Simulation summary

formula, case, method, remark, lower limit of log10 of the uptake rate on Cu(111) over that on TiO2 (150 °C), lower limit of log10 of the uptake rate on Cu(111) over that on TiO2 (250 °C), lower limit of log10 of the uptake rate on Cu(111) over that on TiO2 (350 °C), upper limit of log10 of the uptake rate on Cu(111) over that on TiO2 (150 °C), upper limit of log10 of the uptake rate on Cu(111) over that on TiO2 (250 °C), upper limit of log10 of the uptake rate on Cu(111) over that on TiO2 (350 °C)
bare Cu(111) surface relative to amorphous TiO₂ with 4.1 OH nm⁻², "initial uptake of HfCl4 after the inhibitor butylphosphonic acid (100 Pa; a full layer wherever it stays), precursor at 10 Pa", transition-state theory on r2SCAN+rVV10 (no better than guessing on published processes), "this method missed its lab check on sticking probabilities; first steps on ideal surfaces, not a film's selectivity; one patch of a glass that a learned potential made; the limits are for a further step that takes 1 s or no time; this approach missed its lab check on selectivity; uptake on Cu(111) is rough; uptake on TiO2 may be too high", -15.8, -16.0, -16.1, -8.9, -7.9, -7.2